DFT results

Calculations on LiRuIn$_{2}$ [Fm$\bar{3}$m, #225] (r2SCAN-relaxed structure) with r2SCAN + SOC yield a Sharvin conductance per unit area through the (001) plane of 0.754 ×10¹⁵ S/m², a Sharvin conductance per unit area through the (110) plane of 0.746 ×10¹⁵ S/m² and a Sharvin conductance per unit area through the (111) plane of 0.735 ×10¹⁵ S/m².

With r2SCAN + SOC, we obtain for Mg$_{5}$In$_{2}$ [Ibam, #72] (at the r2SCAN equilibrium geometry, lattice constants ordered c < a < b) a Sharvin conductance per unit area through the (001) plane of 0.433 ×10¹⁵ S/m², a Sharvin conductance per unit area through the (100) plane of 0.439 ×10¹⁵ S/m², a Sharvin conductance per unit area through the (010) plane of 0.481 ×10¹⁵ S/m², a Sharvin conductance per unit area through the (110) plane of 0.464 ×10¹⁵ S/m², a Sharvin conductance per unit area through the (101) plane of 0.457 ×10¹⁵ S/m² and a Sharvin conductance per unit area through the (011) plane of 0.441 ×10¹⁵ S/m².

With LAK, we obtain for BaPb [Cmcm] (r2SCAN structure, axes c < a < b) a Sharvin conductance per unit area through the (001) plane of 0.152 ×10¹⁵ S/m², a Sharvin conductance per unit area through the (100) plane of 0.124 ×10¹⁵ S/m², a Sharvin conductance per unit area through the (010) plane of 0.0594 ×10¹⁵ S/m², a Sharvin conductance per unit area through the (110) plane of 0.119 ×10¹⁵ S/m², a Sharvin conductance per unit area through the (101) plane of 0.146 ×10¹⁵ S/m² and a Sharvin conductance per unit area through the (011) plane of 0.144 ×10¹⁵ S/m².

Calculations on ScNiGa$_{2}$ [Cmcm, #63] (structure optimized with r2SCAN, axes chosen so that b > c > a) with LAK yield a Sharvin conductance per unit area through the (001) plane of 0.392 ×10¹⁵ S/m², a Sharvin conductance per unit area through the (100) plane of 0.577 ×10¹⁵ S/m², a Sharvin conductance per unit area through the (010) plane of 0.400 ×10¹⁵ S/m², a Sharvin conductance per unit area through the (110) plane of 0.562 ×10¹⁵ S/m², a Sharvin conductance per unit area through the (101) plane of 0.543 ×10¹⁵ S/m² and a Sharvin conductance per unit area through the (011) plane of 0.438 ×10¹⁵ S/m².

Calculations on CaAu [Cmcm, #63] (structure optimized with r2SCAN, axes chosen so that b > c > a) with r2SCAN + SOC yield a Sharvin conductance per unit area through the (001) plane of 0.616 ×10¹⁵ S/m², a Sharvin conductance per unit area through the (100) plane of 0.394 ×10¹⁵ S/m², a Sharvin conductance per unit area through the (010) plane of 0.472 ×10¹⁵ S/m², a Sharvin conductance per unit area through the (110) plane of 0.414 ×10¹⁵ S/m², a Sharvin conductance per unit area through the (101) plane of 0.560 ×10¹⁵ S/m² and a Sharvin conductance per unit area through the (011) plane of 0.601 ×10¹⁵ S/m².

With LAK, we obtain for LiPd [P$\bar{6}$m2, #187] (r2SCAN-relaxed structure) a Sharvin conductance per unit area through the (0001) plane of 0.284 ×10¹⁵ S/m², a Sharvin conductance per unit area through the (10$\bar{1}$0) plane of 0.693 ×10¹⁵ S/m², a Sharvin conductance per unit area through the (11$\bar{2}$0) plane of 0.741 ×10¹⁵ S/m² and a Sharvin conductance per unit area through the (10$\bar{1}$1) plane of 0.627 ×10¹⁵ S/m².

Calculations on BaNiSn$_{3}$ [I4mm, #107] (r2SCAN-relaxed structure) with r2SCAN + SOC yield a Sharvin conductance per unit area through the (001) plane of 0.285 ×10¹⁵ S/m², a Sharvin conductance per unit area through the (100) plane of 0.374 ×10¹⁵ S/m², a Sharvin conductance per unit area through the (110) plane of 0.366 ×10¹⁵ S/m², a Sharvin conductance per unit area through the (101) plane of 0.372 ×10¹⁵ S/m² and a Sharvin conductance per unit area through the (111) plane of 0.367 ×10¹⁵ S/m².

With LAK, we obtain for Y$_{2}$Ir$_{3}$Ge$_{5}$ [Ibam, #72] (at the r2SCAN equilibrium geometry, lattice constants ordered c < a < b) a Sharvin conductance per unit area through the (111) plane of 0.248 ×10¹⁵ S/m².

Calculations on LaMgGa [P-62m] (r2SCAN structure) with HSE06 (remark: its Fermi surface is small, so slight doping could change this greatly) yield a Sharvin conductance per unit area through the (0001) plane of 0.0547 ×10¹⁵ S/m², a Sharvin conductance per unit area through the (10$\bar{1}$0) plane of 0.0302 ×10¹⁵ S/m², a Sharvin conductance per unit area through the (11$\bar{2}$0) plane of 0.0304 ×10¹⁵ S/m² and a Sharvin conductance per unit area through the (10$\bar{1}$1) plane of 0.0493 ×10¹⁵ S/m².

Calculations on LiRuGa2 [Fm-3m] (r2SCAN structure) with r2SCAN yield a Sharvin conductance per unit area through the (001) plane of 0.859 ×10¹⁵ S/m², a Sharvin conductance per unit area through the (110) plane of 0.855 ×10¹⁵ S/m² and a Sharvin conductance per unit area through the (111) plane of 0.849 ×10¹⁵ S/m².

Calculations on L12 ZrRh$_{3}$ (r2SCAN-relaxed structure) with LAK yield a Sharvin conductance per unit area through the (001) plane of 0.971 ×10¹⁵ S/m², a Sharvin conductance per unit area through the (110) plane of 1.00 ×10¹⁵ S/m² and a Sharvin conductance per unit area through the (111) plane of 1.04 ×10¹⁵ S/m².

Calculations on nisbite (NiSb$_{2}$) (at the r2SCAN equilibrium geometry, lattice constants ordered c < a < b) with HSE06 yield a Sharvin conductance per unit area through the (001) plane of 0.534 ×10¹⁵ S/m², a Sharvin conductance per unit area through the (100) plane of 0.493 ×10¹⁵ S/m², a Sharvin conductance per unit area through the (010) plane of 0.458 ×10¹⁵ S/m², a Sharvin conductance per unit area through the (110) plane of 0.490 ×10¹⁵ S/m², a Sharvin conductance per unit area through the (101) plane of 0.544 ×10¹⁵ S/m² and a Sharvin conductance per unit area through the (011) plane of 0.517 ×10¹⁵ S/m².

Calculations on Rh3Se8 [R-3] (r2SCAN structure) with PBEsol yield a Sharvin conductance per unit area through the (0001) plane of 0.0948 ×10¹⁵ S/m², a Sharvin conductance per unit area through the (10$\bar{1}$0) plane of 0.252 ×10¹⁵ S/m², a Sharvin conductance per unit area through the (11$\bar{2}$0) plane of 0.249 ×10¹⁵ S/m² and a Sharvin conductance per unit area through the (10$\bar{1}$1) plane of 0.214 ×10¹⁵ S/m².

With r2SCAN + SOC, we obtain for LaCu$_{4}$P$_{3}$ [P4/nmm, #129] (r2SCAN-relaxed structure) a Sharvin conductance per unit area through the (001) plane of 0.172 ×10¹⁵ S/m², a Sharvin conductance per unit area through the (100) plane of 0.215 ×10¹⁵ S/m², a Sharvin conductance per unit area through the (110) plane of 0.232 ×10¹⁵ S/m², a Sharvin conductance per unit area through the (101) plane of 0.225 ×10¹⁵ S/m² and a Sharvin conductance per unit area through the (111) plane of 0.237 ×10¹⁵ S/m².

Calculations on C14 ScRu$_{2}$ (r2SCAN-relaxed structure) with LAK yield a Sharvin conductance per unit area through the (0001) plane of 0.917 ×10¹⁵ S/m², a Sharvin conductance per unit area through the (10$\bar{1}$0) plane of 0.570 ×10¹⁵ S/m², a Sharvin conductance per unit area through the (11$\bar{2}$0) plane of 0.589 ×10¹⁵ S/m² and a Sharvin conductance per unit area through the (10$\bar{1}$1) plane of 0.695 ×10¹⁵ S/m².

Calculations on C54 TiGe$_{2}$ (relaxed using the r2SCAN functional, a the shortest axis and c the longest) with PBEsol yield a Sharvin conductance per unit area through the (001) plane of 0.475 ×10¹⁵ S/m², a Sharvin conductance per unit area through the (100) plane of 0.579 ×10¹⁵ S/m², a Sharvin conductance per unit area through the (010) plane of 0.504 ×10¹⁵ S/m², a Sharvin conductance per unit area through the (110) plane of 0.559 ×10¹⁵ S/m², a Sharvin conductance per unit area through the (101) plane of 0.548 ×10¹⁵ S/m² and a Sharvin conductance per unit area through the (011) plane of 0.531 ×10¹⁵ S/m².

With HSE06, we obtain for pyrite-type RhTe$_{2}$ (r2SCAN-relaxed structure) a Sharvin conductance per unit area through the (001) plane of 0.487 ×10¹⁵ S/m², a Sharvin conductance per unit area through the (110) plane of 0.495 ×10¹⁵ S/m² and a Sharvin conductance per unit area through the (111) plane of 0.482 ×10¹⁵ S/m².

Calculations on Lu$_{3}$Pd$_{4}$ [R$\bar{3}$, #148] (r2SCAN-relaxed structure) with r2SCAN yield a Sharvin conductance per unit area through the (0001) plane of 0.332 ×10¹⁵ S/m², a Sharvin conductance per unit area through the (10$\bar{1}$0) plane of 0.336 ×10¹⁵ S/m², a Sharvin conductance per unit area through the (11$\bar{2}$0) plane of 0.340 ×10¹⁵ S/m² and a Sharvin conductance per unit area through the (10$\bar{1}$1) plane of 0.335 ×10¹⁵ S/m².

Calculations on HfRuSi [P-62m] (r2SCAN structure) with HSE06 yield a Sharvin conductance per unit area through the (0001) plane of 0.796 ×10¹⁵ S/m², a Sharvin conductance per unit area through the (10$\bar{1}$0) plane of 0.191 ×10¹⁵ S/m², a Sharvin conductance per unit area through the (11$\bar{2}$0) plane of 0.189 ×10¹⁵ S/m² and a Sharvin conductance per unit area through the (10$\bar{1}$1) plane of 0.693 ×10¹⁵ S/m².

With r2SCAN + SOC, we obtain for La2Rh3Si5 [Ibam] (r2SCAN structure, axes c < a < b) a Sharvin conductance per unit area through the (111) plane of 0.310 ×10¹⁵ S/m².

Calculations on Cu$_{2}$Al$_{3}$ [P$\bar{3}$m1, #164] with TASK (remark: not checked against measurements) yield a Sharvin conductance per unit area through the (0001) plane of 0.522 ×10¹⁵ S/m², a Sharvin conductance per unit area through the (10$\bar{1}$0) plane of 0.549 ×10¹⁵ S/m², a Sharvin conductance per unit area through the (11$\bar{2}$0) plane of 0.538 ×10¹⁵ S/m², a Sharvin conductance per unit area through the (10$\bar{1}$1) plane of 0.540 ×10¹⁵ S/m² and a ⟨G/A⟩ in the ballistic limit, averaged over all plane normals of 0.521 ×10¹⁵ S/m².

With PBEsol, we obtain for Ru$_{3}$Sn$_{7}$ [Im$\bar{3}$m, #229] (r2SCAN-relaxed structure) a Sharvin conductance per unit area through the (001) plane of 0.296 ×10¹⁵ S/m², a Sharvin conductance per unit area through the (110) plane of 0.291 ×10¹⁵ S/m² and a Sharvin conductance per unit area through the (111) plane of 0.292 ×10¹⁵ S/m².

With PBEsol, we obtain for ThCr2Si2-type SrRh$_{2}$As$_{2}$ (r2SCAN-relaxed structure) a Sharvin conductance per unit area through the (001) plane of 0.474 ×10¹⁵ S/m², a Sharvin conductance per unit area through the (100) plane of 0.490 ×10¹⁵ S/m², a Sharvin conductance per unit area through the (110) plane of 0.519 ×10¹⁵ S/m², a Sharvin conductance per unit area through the (101) plane of 0.501 ×10¹⁵ S/m² and a Sharvin conductance per unit area through the (111) plane of 0.522 ×10¹⁵ S/m².

Calculations on La$_{2}$Ni$_{2}$Zn [Immm, #71] (relaxed using the r2SCAN functional, a the shortest axis and c the longest) with HSE06 yield a Sharvin conductance per unit area through the (111) plane of 0.447 ×10¹⁵ S/m².

Calculations on BaAl2Si2 [Cmcm] (r2SCAN structure, axes a < c < b) with PBEsol yield a Sharvin conductance per unit area through the (111) plane of 0.176 ×10¹⁵ S/m².

With HSE06, we obtain for V$_{3}$S [I$\bar{4}$2m, #121] (r2SCAN-relaxed structure) a Sharvin conductance per unit area through the (001) plane of 0.456 ×10¹⁵ S/m², a Sharvin conductance per unit area through the (100) plane of 0.267 ×10¹⁵ S/m², a Sharvin conductance per unit area through the (110) plane of 0.256 ×10¹⁵ S/m², a Sharvin conductance per unit area through the (101) plane of 0.428 ×10¹⁵ S/m² and a Sharvin conductance per unit area through the (111) plane of 0.407 ×10¹⁵ S/m².

Calculations on Ta2Be [I4/mcm] with HSE06 (remark: not checked against measurements) yield a Sharvin conductance per unit area through the (001) plane of 0.635 ×10¹⁵ S/m², a Sharvin conductance per unit area through the (100) plane of 0.493 ×10¹⁵ S/m², a Sharvin conductance per unit area through the (110) plane of 0.508 ×10¹⁵ S/m², a Sharvin conductance per unit area through the (101) plane of 0.611 ×10¹⁵ S/m², a Sharvin conductance per unit area through the (111) plane of 0.592 ×10¹⁵ S/m² and a ⟨G/A⟩ in the ballistic limit, averaged over all plane normals of 0.565 ×10¹⁵ S/m².

With r2SCAN + SOC, we obtain for V$_{2}$IrB$_{2}$ [Pnnm, #58] (at the r2SCAN equilibrium geometry, lattice constants ordered c < a < b) a Sharvin conductance per unit area through the (111) plane of 0.592 ×10¹⁵ S/m².

Calculations on TiP$_{2}$ [Pnma, #62] (r2SCAN-relaxed structure, b < a < c) with LAK yield a Sharvin conductance per unit area through the (111) plane of 0.200 ×10¹⁵ S/m².

Calculations on Zr$_{2}$Ni$_{2}$Sn [P4/mbm, #127] with RPBE (remark: not checked against measurements; the lattice has imaginary phonons at 295 K in one or more functionals) yield a Sharvin conductance per unit area through the (001) plane of 0.697 ×10¹⁵ S/m², a Sharvin conductance per unit area through the (100) plane of 0.299 ×10¹⁵ S/m², a Sharvin conductance per unit area through the (110) plane of 0.285 ×10¹⁵ S/m², a Sharvin conductance per unit area through the (101) plane of 0.639 ×10¹⁵ S/m², a Sharvin conductance per unit area through the (111) plane of 0.596 ×10¹⁵ S/m² and a ⟨G/A⟩ in the ballistic limit, averaged over all plane normals of 0.449 ×10¹⁵ S/m².

Calculations on La$_{3}$Pd$_{4}$Ge$_{4}$ [Immm, #71] (relaxed using the r2SCAN functional, a the shortest axis and c the longest) with LAK yield a Sharvin conductance per unit area through the (111) plane of 0.458 ×10¹⁵ S/m².

With r2SCAN + SOC, we obtain for LaTe2 [Pma2] (r2SCAN structure, axes b < a < c) (remark: without dispersion, so weakly bound layers or chains may lie too far apart; its Fermi surface is small, so slight doping could change this greatly) a Sharvin conductance per unit area through the (111) plane of 0.0169 ×10¹⁵ S/m².